Computed values

DD-PBE0 on HSE06 geometries predicts that the Fe_Ga-Li_Ga associate in gallium mononitride (charge 0, spin 5/2, about C1 symmetry, nucleus: Ga with 4 N at 1.93 to 1.95 Å, 4.51 Å from the atom with the most spin) (remark: the ground state is unsure; may be spin-contaminated; the isotropic part lacks core polarization) has a gallium-69 contact hyperfine constant of -20.1 MHz and a dipolar hyperfine coupling T(⁶⁹Ga) (A∥ = A_iso + 2T) of 0.34 MHz.